Within r²SCAN on r²SCAN+rVV10 geometries, the adsorbed product of the step O-H* + BCl3 → O-BCl2* + HCl on hydroxylated α-cristobalite SiO<sub>2</sub>(101) (single silanols, 4.9 OH/nm²) (coverage 0.61 per nm²) (remark: the product may have lower forms) is found to have a ΔE<sub>vac</sub> (adsorbate-covered minus adsorbate-free surface) of 0.10 eV.